Compound, Theory, Shortest bond from adsorbate Cl to surface Rh [Å], Shortest bond from adsorbate Si to surface Rh [Å], Cl-Si bond length within the adsorbate [Å], Si-H bond length within the adsorbate [Å]
SiHCl2 adsorbed on Rh(111), rev-vdW-DF2, 2.52, 2.24, 2.18, 1.49